r2SCAN ΔSCF on r2SCAN+rVV10 geometries run on pristine Rh(111), surface Rh atom (bonded to 9 Rh, and to I and Ti of the adsorbate; 0.1 Å above the adsorbate-free surface's top heavy atom; one of 4 alike) beside intact adsorbed TiI4, adsorbed at an areal density of 1.01/nm² (remark: its lab check passed, but had no case like this; partly dissociated, with a bond stretched by over 18%; at best metastable, as a reacted form is lower) finished: Rh 3d5/2 binding energy (referenced to the Fermi level, calibrated to one measured line) = 306.89 eV, ΔBE(Rh 3d5/2) vs. the substrate peak = -0.33 eV, initial-state contribution to the substrate-referenced rhodium 3d5/2 binding-energy shift = -0.46 eV, Rh 3d5/2 final-state shift vs. the substrate line = 0.13 eV